Relaxed structures from a DFT study of interstitial H near the interface of Si3N4 on the polar faces of GaN

They can include metastable forms and reference structures, such as a clean host or a free molecule. Learned potentials proposed many of the starting structures, and made any amorphous part.

A periodic cell (Ga75H22N146Si50, charge -1), relaxed in r2SCAN:
293
Lattice="11.4786 0 0 -0.4415 11.4701 0 -0.2932 -0.2245 23.9293" pbc="T T T"
H 7.261 10.349 0.013
N 10.167 1.231 0.442
N 0.041 6.633 0.532
N 9.186 4.405 0.677
N 1.687 0.437 0.845
N 6.987 1.97 0.78
N 3.841 2.716 0.844
N 0.768 3.567 0.833
N 6.135 4.982 0.76
N 3.069 5.772 0.845
N 2.17 8.868 0.822
N 10.545 9.643 0.776
N 4.305 11.096 0.784
N 8.305 7.362 0.908
N 5.259 8.08 0.88
N 7.424 10.42 1.005
Ga 8.734 2.494 1.25
Ga 1.802 7.034 1.349
Ga 10.137 7.847 1.338
Ga 9.242 10.973 1.332
Ga 0.407 1.685 1.374
Ga 5.696 3.177 1.421
Ga 10.955 4.875 1.414
Ga 4.757 6.262 1.422
Ga 0.843 10.188 1.401
Ga 6.531 0.283 1.455
Ga 3.372 0.906 1.468
Ga 2.585 4.092 1.475
Ga 7.849 5.567 1.451
Ga 6.995 8.626 1.533
Ga 3.919 9.342 1.496
N 8.797 2.488 3.247
N 0.359 1.752 3.346
N 10.972 4.837 3.321
N 1.723 7.101 3.319
N 10.112 7.848 3.286
N 9.229 10.932 3.304
N 6.533 0.204 3.401
N 3.474 0.956 3.413
N 5.659 3.27 3.376
N 2.568 4.01 3.414
N 7.882 5.553 3.359
N 4.828 6.318 3.385
N 6.993 8.63 3.429
N 3.914 9.373 3.41
N 0.814 10.128 3.369
Ga 1.679 0.456 4.005
Ga 10.095 1.234 4
Ga 7.016 2.001 3.969
Ga 3.903 2.746 4.042
Ga 0.795 3.527 4.03
Ga 9.213 4.257 3.959
Ga 6.126 5.04 4.045
Ga 3.036 5.814 3.992
Ga -0.025 6.611 3.983
Ga 8.345 7.349 3.988
Ga 2.127 8.867 4.025
Ga 10.532 9.63 4.004
Ga 7.457 10.43 4.008
Ga 5.235 8.09 4.057
Ga 4.346 11.164 4.063
N 6.998 1.984 5.935
N 9.202 4.202 5.87
N 0.033 6.609 5.885
N 8.291 7.399 5.892
N 1.682 0.462 5.973
N 10.1 1.201 5.961
N 3.903 2.755 5.989
N 0.783 3.543 5.98
N 6.163 5.046 5.981
N 3.055 5.806 5.952
N 5.218 8.106 5.99
N 2.144 8.895 5.971
N 10.524 9.6 5.958
N 7.451 10.431 5.958
N 4.343 11.169 6.004
Ga 6.56 0.216 6.603
Ga 3.444 0.974 6.626
Ga 0.376 1.755 6.63
Ga 8.765 2.475 6.575
Ga 5.686 3.267 6.597
Ga 2.561 4.035 6.607
Ga 10.901 4.883 6.63
Ga 8 5.586 6.6
Ga 4.818 6.297 6.604
Ga 1.745 7.095 6.581
Ga 10.086 7.753 6.633
Ga 6.997 8.639 6.565
Ga 3.897 9.381 6.616
Ga 0.793 10.142 6.625
Ga 9.229 10.884 6.613
H 9.688 6.077 7.275
N 8.765 2.506 8.538
N 1.715 7.09 8.533
N 7.004 8.627 8.519
N 6.554 0.196 8.568
N 3.452 0.967 8.585
N 0.4 1.72 8.61
N 5.668 3.232 8.553
N 2.591 4.016 8.571
N 11.037 4.754 8.614
N 7.835 5.556 8.558
N 4.782 6.292 8.556
N 10.124 7.951 8.611
N 3.898 9.358 8.559
N 0.828 10.156 8.603
N 9.219 10.921 8.578
Ga 9.214 4.319 9.131
Ga -0.062 6.598 9.144
Ga 8.348 7.348 9.125
Ga 5.243 8.081 9.139
Ga 10.091 1.238 9.194
Ga 7.003 1.984 9.187
Ga 3.906 2.75 9.218
Ga 6.11 5.014 9.175
Ga 3.008 5.804 9.198
Ga 2.134 8.857 9.221
Ga 7.453 10.395 9.184
Ga 4.325 11.143 9.176
Ga 1.716 0.442 9.288
Ga 0.855 3.498 9.267
Ga 10.555 9.7 9.3
N 8.347 7.379 11.05
N 10.07 1.247 11.142
N 9.2 4.341 11.067
N 6.134 4.982 11.132
N -0.053 6.637 11.073
N 5.251 8.047 11.083
N 4.284 11.094 11.118
N 6.999 1.96 11.163
N 3.903 2.756 11.181
N 3.006 5.802 11.152
N 2.15 8.833 11.186
N 7.438 10.393 11.16
N 1.731 0.43 11.285
N 0.84 3.516 11.275
N 10.564 9.755 11.345
Ga 10.968 4.865 11.649
Ga 6.486 0.153 11.712
Ga 8.779 2.566 11.701
Ga 7.871 5.623 11.715
Ga 4.795 6.253 11.711
Ga 10.097 7.903 11.731
Ga 7.004 8.588 11.706
Ga 3.936 9.282 11.747
Ga 5.674 3.217 11.782
Ga 1.678 7.051 11.82
Ga 3.504 0.967 11.862
Ga 0.355 1.706 11.871
Ga 2.61 4.051 11.931
Ga 9.133 11.004 11.869
Ga 0.935 10.106 12.016
H 0.192 1.494 13.407
N 6.105 -0.026 13.545
H 3.836 1.136 13.458
N 8.946 2.947 13.559
N 10.795 5.199 13.591
N 8.082 5.774 13.64
N 5.009 6.103 13.612
N 10.001 7.819 13.636
N 6.986 8.282 13.602
N 1.407 7.123 13.749
N 2.958 4.269 13.808
N 4.063 8.677 13.75
N 9.024 -0.009 13.942
N 5.582 3.132 13.871
H -0.011 4.534 14.003
N 1.577 9.811 13.97
H 6.554 3.373 14.097
Si 9.152 4.571 14.082
Si 8.405 7.416 14.15
H 4.267 9.617 14.124
Si 5.499 7.609 14.199
Si -0.215 6.833 14.265
H 0.446 2.652 14.45
Si 4.563 4.644 14.359
Si 2.39 8.33 14.486
H 9.323 10.962 14.484
Si 5.574 1.311 14.554
Si 6.957 11.167 14.62
Si 8.827 1.708 14.714
N 0.554 3.387 15.155
N 7.242 1.365 15.274
Si 2.178 3.895 15.269
Si 0.897 10.589 15.259
N 1.52 0.797 15.51
N 10.672 10.634 15.685
N 9.206 4.324 15.752
N 4.65 0.439 15.905
N 10.091 1.828 15.916
N 3.368 2.725 15.853
N 5.697 7.64 15.913
N 8.473 7.854 15.861
N 6.591 10.165 15.932
N -0.383 6.783 16.019
N 4.714 4.82 16.093
Si 10.613 3.451 16.172
N 2.807 8.033 16.178
Si -0.105 0.797 16.283
Si 3.02 1.163 16.283
H 9.054 5.117 16.361
N 1.956 5.243 16.401
Si 7.042 8.58 16.444
Si 9.81 7.578 16.9
Si 4.379 7.917 16.906
N 1.293 10.021 16.904
Si 5.272 10.854 16.919
Si 4.54 3.328 16.981
H 6.416 2.039 17.055
Si 3.452 5.381 17.205
Si 0.504 5.743 17.153
Si -0.36 10.191 17.305
N 4.253 9.566 17.539
N 11.076 4.199 17.614
Si 2.515 9.157 17.607
N 5.697 2.345 17.717
H 6.816 6.037 17.836
N 2.594 1.338 17.932
N 10.307 8.907 17.945
N -0.143 0.309 18.009
N 9.402 6.427 18.091
N 4.069 6.686 18.105
N 6.858 0.11 18.176
N 3.499 3.989 18.2
N 7.091 8.757 18.157
H 2.048 0.598 18.345
N 0.61 6.737 18.59
H 8.747 2.127 18.651
Si 7.93 5.981 18.795
Si 2.674 2.719 18.937
Si 7.375 10.35 18.884
N 9.645 2.195 19.124
Si 10.064 3.876 19.051
Si 5.917 1.264 19.152
N 8.357 4.415 19.334
N 2.112 8.839 19.341
Si 10.365 0.676 19.425
Si 10.572 6.502 19.374
N 8.982 10.662 19.508
Si 10.114 9.286 19.648
Si 6.506 8.116 19.723
Si 4.282 6.265 19.828
Si 1.61 7.257 19.945
N 4.979 -0.074 19.954
N 1.3 3.016 19.964
N 3.816 2.29 20.121
N 10.932 4.966 20.074
N 5.432 4.89 20.164
N 7.503 6.85 20.248
N 2.57 5.848 20.273
N 9.904 7.761 20.319
N 4.899 7.913 20.277
N 6.641 9.745 20.32
N 6.403 2.464 20.367
Si 7.119 4.027 20.438
N 2.146 0.309 20.512
Si 1.127 4.641 20.614
N -0.024 9.88 20.602
Si 1.722 10.054 20.589
Si 3.779 0.731 20.801
Si 4.899 3.358 20.757
Si 4.784 9.73 20.809
N 10.993 0.925 21.138
Si 1.134 1.588 21.058
H -0.383 10.695 21.116
Si 8.7 7.361 21.471
H 0.17 8.223 21.521
N 0.71 7.358 21.56
N 3.142 9.87 21.681
Si 7.264 10.087 21.919
N 8.367 0.278 22.148
N 7.367 4.294 22.171
N 0.777 4.821 22.319
N 8.21 8.739 22.314
N 4.519 3.63 22.412
N 9.552 6.017 22.357
N 5.533 10.142 22.406
H 7.569 0.815 22.511
N 4.082 0.934 22.475
Si 9.809 1.251 22.51
N 1.681 2.295 22.537
N 10.127 3.027 22.516
H 5.501 6.111 22.556
Si -0.157 6.231 22.652
Si 8.973 4.388 22.837
Si 5.789 4.716 22.946
Si 0.386 3.345 23.045
Si 4.056 10.825 22.968
Si 3.433 2.401 23.055
H 1.935 8.659 23.73
H 10.189 9.416 23.685
H 7.958 7.289 23.827
H 4.988 7.902 23.79

A periodic cell (Ga75H22N146Si50, charge -1), relaxed in r2SCAN:
293
Lattice="11.4786 0 0 -0.4415 11.4701 0 -0.2932 -0.2245 23.9293" pbc="T T T"
H 7.303 10.249 0.016
N 10.16 1.224 0.435
N 0.033 6.623 0.538
N 9.185 4.401 0.685
N 1.688 0.426 0.814
N 6.996 1.964 0.775
N 3.843 2.706 0.833
N 0.767 3.565 0.83
N 6.136 4.971 0.769
N 3.07 5.761 0.845
N 2.174 8.842 0.809
N 10.542 9.626 0.772
N 4.309 11.083 0.77
N 8.31 7.349 0.934
N 5.276 8.066 0.886
N 7.434 10.388 1.005
Ga 0.406 1.674 1.345
Ga 8.738 2.494 1.255
Ga 9.246 10.962 1.33
Ga 6.547 0.265 1.426
Ga 3.374 0.892 1.447
Ga 5.694 3.159 1.418
Ga 10.953 4.868 1.422
Ga 4.755 6.254 1.424
Ga 1.792 7.012 1.352
Ga 10.141 7.838 1.362
Ga 0.849 10.174 1.368
Ga 2.592 4.077 1.471
Ga 7.848 5.555 1.47
Ga 3.924 9.325 1.476
Ga 7.001 8.605 1.575
N 0.346 1.747 3.304
N 8.796 2.502 3.264
N 10.965 4.827 3.337
N 1.692 7.059 3.321
N 10.111 7.847 3.318
N 0.825 10.114 3.33
N 9.237 10.93 3.301
N 6.56 0.193 3.369
N 3.48 0.935 3.381
N 5.652 3.25 3.372
N 2.576 3.985 3.408
N 7.874 5.546 3.386
N 4.815 6.313 3.389
N 3.916 9.354 3.384
N 7.002 8.607 3.472
Ga 1.674 0.453 3.958
Ga 10.095 1.235 3.991
Ga 7.015 1.988 3.962
Ga 0.804 3.502 3.997
Ga 9.211 4.263 3.987
Ga 6.098 5.022 4.031
Ga 3.025 5.791 3.991
Ga -0.048 6.596 4.018
Ga 8.356 7.335 4.03
Ga 2.126 8.837 3.989
Ga 10.559 9.647 4.002
Ga 7.469 10.423 4.011
Ga 4.366 11.15 4.026
Ga 3.899 2.705 4.052
Ga 5.22 8.086 4.081
N 1.629 0.515 5.88
N 7.016 1.995 5.929
N 9.213 4.274 5.936
N 2.125 8.783 5.897
N 4.43 11.166 5.933
N 10.079 1.228 5.953
N 3.895 2.689 5.997
N 0.803 3.522 5.951
N 6.111 5.026 5.97
N 3.029 5.769 5.951
N -0.075 6.572 5.962
N 8.349 7.347 5.967
N 5.208 8.11 6.01
N 10.584 9.656 5.955
N 7.488 10.407 5.96
Ga 6.589 0.206 6.584
Ga 0.368 1.742 6.606
Ga 8.76 2.494 6.588
Ga 5.656 3.225 6.594
Ga 2.588 3.986 6.602
Ga 10.976 4.79 6.593
Ga 7.882 5.554 6.565
Ga 4.781 6.309 6.602
Ga 1.714 7.054 6.579
Ga 10.121 7.896 6.603
Ga 6.992 8.626 6.577
Ga 3.821 9.437 6.639
Ga 9.253 10.9 6.609
Ga 3.418 0.836 6.654
Ga 0.946 10.184 6.656
H 2.554 10.654 7.279
N 8.761 2.493 8.544
N 10.995 4.788 8.549
N 7.885 5.561 8.504
N 1.72 7.092 8.531
N 7.008 8.619 8.526
N 6.545 0.19 8.557
N 3.458 1.013 8.64
N 0.393 1.724 8.595
N 5.675 3.237 8.551
N 2.579 4.025 8.566
N 4.795 6.277 8.554
N 10.108 7.897 8.557
N 3.927 9.322 8.602
N 9.209 10.908 8.576
N 0.773 10.137 8.665
Ga 9.209 4.297 9.128
Ga -0.048 6.603 9.137
Ga 8.341 7.349 9.119
Ga 10.093 1.222 9.193
Ga 6.992 1.971 9.186
Ga 3.906 2.771 9.234
Ga 0.838 3.508 9.237
Ga 6.135 5.012 9.154
Ga 3.014 5.806 9.195
Ga 5.253 8.065 9.152
Ga 2.137 8.868 9.225
Ga 7.44 10.394 9.18
Ga 4.307 11.136 9.173
Ga 1.717 0.436 9.292
Ga 10.525 9.672 9.303
N 8.351 7.373 11.041
N 10.069 1.24 11.139
N 9.201 4.337 11.056
N 6.15 4.984 11.111
N 3.008 5.803 11.149
N -0.055 6.634 11.063
N 5.259 8.036 11.096
N 4.28 11.091 11.122
N 6.996 1.955 11.162
N 3.906 2.772 11.2
N 0.831 3.526 11.244
N 2.148 8.83 11.194
N 7.433 10.389 11.156
N 1.728 0.436 11.303
N 10.547 9.741 11.348
Ga 10.964 4.866 11.649
Ga 6.482 0.145 11.711
Ga 8.777 2.559 11.696
Ga 7.876 5.621 11.714
Ga 4.802 6.245 11.707
Ga 10.095 7.894 11.74
Ga 7.006 8.584 11.708
Ga 3.938 9.275 11.744
Ga 5.682 3.223 11.784
Ga 1.679 7.051 11.819
Ga 3.509 0.972 11.853
Ga 0.351 1.714 11.863
Ga 2.603 4.058 11.928
Ga 9.126 10.998 11.871
Ga 0.929 10.103 12.01
H 0.186 1.538 13.401
N 6.1 -0.045 13.541
H 3.889 1.155 13.467
N 8.943 2.944 13.553
N 10.795 5.192 13.589
N 8.082 5.769 13.635
N 5.012 6.093 13.606
N 9.999 7.809 13.64
N 6.987 8.274 13.602
N 1.404 7.117 13.748
N 2.947 4.269 13.807
N 4.06 8.668 13.751
N 9.017 -0.011 13.94
N 5.58 3.136 13.866
H -0.014 4.526 14.002
N 1.572 9.806 13.97
H 6.548 3.373 14.11
Si 9.15 4.564 14.08
H 4.267 9.609 14.123
Si 8.402 7.41 14.152
Si 5.496 7.601 14.195
Si -0.216 6.827 14.268
Si 4.556 4.638 14.355
Si 5.544 1.298 14.532
H 0.44 2.653 14.453
Si 2.386 8.327 14.484
H 9.316 10.96 14.483
Si 6.95 11.166 14.619
Si 8.815 1.706 14.71
N 0.547 3.386 15.161
N 7.227 1.363 15.26
Si 2.171 3.893 15.271
Si 0.892 10.586 15.257
N 1.512 0.795 15.505
N 9.199 4.321 15.749
N 10.667 10.63 15.683
N 3.361 2.721 15.85
N 4.639 0.43 15.901
N 10.081 1.825 15.912
N 5.693 7.634 15.909
N 8.469 7.848 15.862
N 6.586 10.162 15.93
N -0.387 6.777 16.021
N 4.707 4.817 16.088
Si 10.605 3.447 16.175
N 2.802 8.029 16.177
Si -0.114 0.794 16.278
Si 3.012 1.159 16.281
H 9.044 5.114 16.357
N 1.951 5.241 16.404
Si 7.036 8.576 16.441
Si 9.805 7.575 16.901
Si 4.375 7.914 16.904
N 1.289 10.022 16.903
Si 5.265 10.851 16.915
H 6.405 2.031 17.043
Si 4.535 3.324 16.977
Si 3.449 5.379 17.203
Si 0.498 5.739 17.157
Si -0.364 10.19 17.304
N 4.249 9.562 17.537
N 11.067 4.197 17.615
Si 2.51 9.154 17.604
N 5.692 2.339 17.71
H 6.81 6.035 17.838
N 2.586 1.338 17.93
N 10.304 8.905 17.945
N -0.15 0.308 18.004
N 9.396 6.425 18.093
N 4.065 6.683 18.103
N 6.856 0.108 18.169
N 3.497 3.986 18.198
N 7.088 8.754 18.154
H 2.041 0.599 18.345
H 8.74 2.126 18.649
N 0.604 6.734 18.593
Si 7.925 5.98 18.797
Si 2.667 2.719 18.935
Si 7.372 10.348 18.878
Si 5.916 1.262 19.145
N 9.638 2.194 19.123
Si 10.058 3.874 19.053
N 8.352 4.414 19.336
N 2.105 8.837 19.338
Si 10.36 0.675 19.422
Si 10.565 6.501 19.377
N 8.978 10.66 19.505
Si 10.109 9.285 19.648
Si 6.502 8.115 19.72
Si 4.277 6.264 19.826
N 4.974 -0.073 19.944
Si 1.604 7.256 19.945
N 1.291 3.017 19.96
N 3.805 2.293 20.124
N 10.924 4.965 20.077
N 5.428 4.891 20.164
N 7.497 6.85 20.249
N 2.565 5.848 20.273
N 9.898 7.761 20.321
N 4.894 7.912 20.272
N 6.638 9.745 20.314
N 6.397 2.463 20.362
Si 7.114 4.026 20.439
N 2.14 0.309 20.507
Si 1.121 4.642 20.613
N -0.029 9.879 20.6
Si 1.717 10.054 20.584
Si 3.774 0.731 20.793
Si 4.894 3.358 20.754
Si 4.779 9.729 20.8
N 10.987 0.926 21.135
Si 1.128 1.589 21.054
H -0.388 10.694 21.115
Si 8.692 7.363 21.474
H 0.165 8.224 21.524
N 0.703 7.358 21.562
N 3.137 9.868 21.672
Si 7.255 10.092 21.913
N 8.359 0.281 22.141
N 7.364 4.289 22.174
N 0.772 4.823 22.318
N 8.201 8.742 22.315
N 4.52 3.627 22.411
N 9.543 6.018 22.361
N 5.528 10.141 22.396
H 7.564 0.815 22.514
N 4.078 0.931 22.467
Si 9.801 1.25 22.506
N 1.678 2.297 22.531
N 10.122 3.027 22.517
H 5.501 6.105 22.565
Si -0.165 6.23 22.654
Si 8.969 4.387 22.841
Si 3.431 2.398 23.046
Si 0.383 3.347 23.043
Si 5.789 4.709 22.953
Si 4.052 10.82 22.957
H 1.939 8.612 23.717
H 10.162 9.382 23.682
H 5.032 7.886 23.796
H 7.96 7.275 23.853

A periodic cell (Ga75H22N146Si50, charge -1), relaxed in r2SCAN:
293
Lattice="11.4786 0 0 -0.4415 11.4701 0 -0.2932 -0.2245 23.9293" pbc="T T T"
H 7.204 10.276 0.014
N 10.163 1.228 0.434
N 0.038 6.62 0.533
N 9.182 4.399 0.681
N 1.691 0.427 0.812
N 6.993 1.96 0.789
N 3.84 2.706 0.842
N 0.768 3.555 0.832
N 6.136 4.972 0.77
N 3.067 5.764 0.84
N 2.177 8.849 0.809
N 10.54 9.63 0.76
N 4.305 11.09 0.776
N 8.306 7.346 0.917
N 5.277 8.064 0.885
N 7.409 10.392 0.996
Ga 8.736 2.494 1.257
Ga 10.137 7.834 1.336
Ga 9.226 10.966 1.295
Ga 0.41 1.665 1.363
Ga 5.694 3.163 1.419
Ga 10.952 4.86 1.413
Ga 4.752 6.253 1.424
Ga 1.795 7.019 1.353
Ga 0.847 10.177 1.368
Ga 6.532 0.269 1.451
Ga 3.367 0.893 1.464
Ga 2.588 4.084 1.473
Ga 7.85 5.557 1.471
Ga 3.931 9.33 1.473
Ga 7.007 8.603 1.567
N 0.363 1.724 3.335
N 8.795 2.503 3.266
N 10.967 4.808 3.32
N 1.7 7.081 3.323
N 10.114 7.838 3.284
N 0.82 10.113 3.33
N 9.209 10.947 3.26
N 6.535 0.198 3.398
N 3.467 0.94 3.409
N 5.653 3.257 3.374
N 2.572 4.002 3.411
N 7.878 5.551 3.387
N 4.813 6.312 3.388
N 3.938 9.363 3.38
N 7.019 8.605 3.465
Ga 10.523 9.652 3.939
Ga 1.678 0.42 4.017
Ga 10.092 1.232 3.988
Ga 7.013 1.994 3.968
Ga 3.897 2.728 4.039
Ga 0.806 3.494 4.003
Ga 9.213 4.264 3.986
Ga 6.104 5.03 4.031
Ga 3.017 5.811 4.012
Ga -0.046 6.583 3.99
Ga 8.378 7.336 4.042
Ga 2.145 8.857 3.986
Ga 7.46 10.426 4.006
Ga 5.241 8.08 4.061
Ga 4.346 11.152 4.056
N 7.005 1.99 5.935
N 9.206 4.266 5.934
N -0.071 6.501 5.899
N 2.229 8.885 5.891
N 10.464 9.7 5.853
N 1.678 0.399 5.983
N 10.087 1.237 5.951
N 3.895 2.736 5.987
N 0.815 3.476 5.957
N 6.117 5.035 5.97
N 3.003 5.822 5.968
N 8.394 7.351 5.977
N 5.261 8.088 5.992
N 7.438 10.42 5.956
N 4.351 11.171 5.998
Ga 6.557 0.212 6.601
Ga 3.426 0.946 6.625
Ga 0.39 1.695 6.626
Ga 8.761 2.495 6.588
Ga 5.669 3.245 6.594
Ga 2.572 4.034 6.603
Ga 10.982 4.763 6.577
Ga 7.898 5.57 6.566
Ga 4.772 6.303 6.602
Ga 1.647 7.158 6.618
Ga 10.229 7.913 6.634
Ga 7.04 8.614 6.577
Ga 3.927 9.371 6.596
Ga 9.204 10.922 6.589
Ga 0.783 10.011 6.652
H 0.382 8.396 7.256
N 8.761 2.496 8.544
N 5.67 3.234 8.549
N 10.995 4.796 8.54
N 7.878 5.558 8.507
N 6.989 8.627 8.526
N 3.889 9.356 8.547
N 6.549 0.193 8.567
N 3.451 0.97 8.587
N 0.391 1.735 8.608
N 2.583 4.011 8.567
N 4.797 6.284 8.554
N 1.75 7.06 8.582
N 10.06 7.894 8.613
N 9.218 10.909 8.563
N 0.831 10.198 8.664
Ga 9.211 4.304 9.126
Ga -0.051 6.616 9.139
Ga 8.313 7.347 9.139
Ga 5.228 8.083 9.137
Ga 10.091 1.223 9.193
Ga 6.997 1.976 9.188
Ga 3.902 2.747 9.216
Ga 0.832 3.522 9.238
Ga 6.133 5.014 9.155
Ga 3.028 5.787 9.212
Ga 2.124 8.858 9.225
Ga 7.45 10.392 9.18
Ga 4.316 11.136 9.172
Ga 1.714 0.466 9.312
Ga 10.553 9.674 9.283
N 10.067 1.24 11.139
N 9.2 4.338 11.057
N 6.144 4.982 11.112
N -0.058 6.634 11.07
N 8.332 7.37 11.06
N 5.245 8.046 11.082
N 4.279 11.092 11.117
N 6.996 1.956 11.162
N 3.902 2.757 11.181
N 0.829 3.529 11.246
N 3.014 5.793 11.164
N 2.148 8.832 11.195
N 7.435 10.389 11.155
N 1.731 0.446 11.317
N 10.555 9.744 11.336
Ga 6.484 0.147 11.709
Ga 8.777 2.562 11.697
Ga 10.962 4.869 11.653
Ga 7.87 5.617 11.723
Ga 4.802 6.25 11.708
Ga 10.089 7.896 11.73
Ga 6.995 8.587 11.71
Ga 5.676 3.22 11.777
Ga 1.679 7.047 11.816
Ga 3.932 9.279 11.753
Ga 3.51 0.97 11.866
Ga 0.347 1.721 11.868
Ga 2.604 4.05 11.927
Ga 9.131 10.996 11.865
Ga 0.929 10.105 12.011
H 0.173 1.541 13.404
N 6.101 -0.044 13.539
H 3.886 1.154 13.47
N 8.941 2.945 13.554
N 10.791 5.193 13.592
N 8.079 5.768 13.644
N 5.013 6.095 13.608
N 9.996 7.812 13.635
N 6.982 8.277 13.604
N 1.403 7.117 13.748
N 2.95 4.261 13.806
N 4.059 8.669 13.754
N 9.019 -0.013 13.939
N 5.58 3.134 13.861
H -0.016 4.528 14.006
N 1.574 9.806 13.97
H 6.55 3.371 14.097
Si 9.148 4.565 14.085
H 4.266 9.608 14.13
Si 8.401 7.412 14.15
Si 5.495 7.601 14.2
Si -0.219 6.829 14.265
Si 4.559 4.638 14.353
Si 5.55 1.298 14.534
H 0.44 2.653 14.452
Si 2.385 8.325 14.485
H 9.318 10.958 14.482
Si 6.951 11.163 14.618
Si 8.817 1.704 14.71
N 0.549 3.385 15.161
N 7.229 1.361 15.261
Si 2.174 3.891 15.27
Si 0.894 10.585 15.258
N 1.514 0.794 15.506
N 10.668 10.629 15.683
N 9.199 4.318 15.754
N 4.642 0.429 15.901
N 10.084 1.824 15.912
N 3.364 2.719 15.851
N 5.693 7.634 15.913
N 8.469 7.85 15.861
N 6.586 10.161 15.93
N -0.387 6.778 16.019
N 4.71 4.815 16.088
Si 10.608 3.446 16.175
N 2.803 8.029 16.178
Si -0.112 0.793 16.278
Si 3.015 1.157 16.282
H 9.046 5.111 16.362
N 1.953 5.24 16.402
Si 7.038 8.576 16.443
Si 9.806 7.575 16.9
Si 4.375 7.913 16.907
N 1.29 10.021 16.904
Si 5.267 10.85 16.916
H 6.409 2.03 17.045
Si 4.537 3.323 16.977
Si 3.451 5.377 17.203
Si 0.5 5.739 17.154
Si -0.363 10.189 17.304
N 4.25 9.562 17.539
N 11.07 4.196 17.615
Si 2.511 9.155 17.606
N 5.694 2.338 17.712
H 6.812 6.034 17.838
N 2.59 1.335 17.931
N 10.305 8.905 17.945
N -0.148 0.307 18.005
N 9.398 6.424 18.091
N 4.067 6.681 18.104
N 6.857 0.107 18.172
N 3.499 3.985 18.197
N 7.089 8.754 18.156
H 2.045 0.596 18.346
H 8.743 2.125 18.648
N 0.607 6.734 18.59
Si 7.927 5.979 18.796
Si 2.671 2.717 18.935
Si 7.373 10.347 18.881
Si 5.917 1.262 19.147
N 9.64 2.193 19.124
Si 10.06 3.874 19.053
N 8.354 4.413 19.336
N 2.108 8.836 19.34
Si 10.362 0.674 19.423
Si 10.568 6.499 19.375
N 8.98 10.66 19.507
Si 10.112 9.284 19.648
Si 6.504 8.114 19.722
Si 4.279 6.262 19.827
N 4.977 -0.075 19.949
Si 1.607 7.254 19.944
N 1.295 3.014 19.96
N 3.809 2.291 20.123
N 10.928 4.964 20.076
N 5.428 4.889 20.166
N 7.5 6.848 20.249
N 2.567 5.845 20.272
N 9.902 7.758 20.32
N 4.896 7.911 20.275
N 6.64 9.744 20.318
N 6.399 2.462 20.364
Si 7.115 4.025 20.439
N 2.143 0.307 20.508
Si 1.124 4.639 20.612
N -0.027 9.878 20.602
Si 1.72 10.052 20.587
Si 3.777 0.73 20.796
Si 4.895 3.356 20.758
Si 4.782 9.728 20.804
N 10.99 0.925 21.135
Si 1.131 1.587 21.055
H -0.385 10.693 21.115
Si 8.696 7.36 21.472
H 0.168 8.22 21.522
N 0.707 7.355 21.561
N 3.14 9.868 21.676
Si 7.263 10.089 21.918
N 8.364 0.279 22.144
N 7.365 4.289 22.174
N 0.775 4.818 22.318
N 8.207 8.739 22.313
N 4.52 3.626 22.416
N 9.547 6.015 22.359
N 5.531 10.141 22.401
H 7.568 0.812 22.516
N 4.081 0.932 22.47
Si 9.805 1.253 22.505
N 1.681 2.294 22.532
N 10.124 3.027 22.515
H 5.5 6.105 22.565
Si -0.16 6.225 22.651
Si 8.97 4.386 22.839
Si 0.386 3.341 23.044
Si 5.79 4.709 22.953
Si 4.053 10.823 22.962
Si 3.431 2.396 23.052
H 1.944 8.621 23.717
H 10.174 9.388 23.669
H 7.946 7.268 23.837
H 5.031 7.88 23.795
